First-principles data

Pd₅Cu₅B₂ (F-43m) by r²SCAN -> mean phonon frequency (Pd) 143 cm-1, mean phonon frequency (Cu) 157 cm-1, mean phonon frequency (B) 416 cm-1
Sn(SeO₃)₂ (P2₁/c) by r²SCAN -> mean phonon frequency (Sn) 203 cm-1, mean phonon frequency (Se) 258 cm-1, mean phonon frequency (O) 438 cm-1
CoTe₆O₁₃ (P-1) by r2SCAN+U -> mean phonon frequency (Co) 183 cm-1, mean phonon frequency (Te) 175 cm-1, mean phonon frequency (O) 404 cm-1
γ-Li₃PS₄ by r²SCAN -> mean phonon frequency (Li) 319 cm-1, mean phonon frequency (P) 411 cm-1, mean phonon frequency (S) 237 cm-1
SrGeTeO₆ (P312) by r²SCAN -> mean phonon frequency (Sr) 130 cm-1, mean phonon frequency (Ge) 281 cm-1, mean phonon frequency (Te) 261 cm-1, mean phonon frequency (O) 481 cm-1
rutile ZnF2 (P42/mnm) by r²SCAN -> mean phonon frequency (Zn) 190 cm-1, mean phonon frequency (F) 289 cm-1
Mn₃PSe₈ (R-3m) by r2SCAN+rVV10 -> mean phonon frequency 177 cm-1, Debye temperature of the mean phonon frequency 340 K, widest phonon gap 15 cm-1, zero point energy 32.9 meV/atom, isochoric specific heat at 298 K 0.337 J/(g K)
α-HgI2 (P42/nmc) by r2SCAN+rVV10 -> mean phonon frequency (Hg) 59 cm-1, mean phonon frequency (I) 76 cm-1
CaAlSiN₃ (P2₁) by r²SCAN -> mean phonon frequency (Ca) 216 cm-1, mean phonon frequency (Al) 445 cm-1, mean phonon frequency (Si) 527 cm-1, mean phonon frequency (N) 593 cm-1
La₂HfO₅ (Cmcm) by r²SCAN -> mean phonon frequency (La) 149 cm-1, mean phonon frequency (Hf) 152 cm-1, mean phonon frequency (O) 377 cm-1
CaBi2RuO8 (P2/m) by r²SCAN -> mean phonon frequency (Ca) 240 cm-1, mean phonon frequency (Bi) 133 cm-1, mean phonon frequency (Ru) 237 cm-1, mean phonon frequency (O) 371 cm-1
GaGeO3 (P-31m) by r²SCAN -> mean phonon frequency (Ga) 240 cm-1, mean phonon frequency (Ge) 277 cm-1, mean phonon frequency (O) 486 cm-1
rock-salt LuN by r²SCAN -> mean phonon frequency (Lu) 139 cm-1, mean phonon frequency (N) 445 cm-1
ScTi₂N₂ (Immm) by r²SCAN -> mean phonon frequency (Sc) 255 cm-1, mean phonon frequency (Ti) 280 cm-1, mean phonon frequency (N) 517 cm-1
LuNbO₄ (C2/m) by r²SCAN -> mean phonon frequency (Lu) 143 cm-1, mean phonon frequency (Nb) 260 cm-1, mean phonon frequency (O) 425 cm-1
Mg₂FeNbO₆ (R3) by r2SCAN+U -> mean phonon frequency (Mg) 324 cm-1, mean phonon frequency (Fe) 247 cm-1, mean phonon frequency (Nb) 252 cm-1, mean phonon frequency (O) 443 cm-1